Computed values

We ran rev-vdW-DF2 on ZrSn3SSe7 (space group Cm, #8) and found that its cell volume per atom is 25.8 Å³ per atom.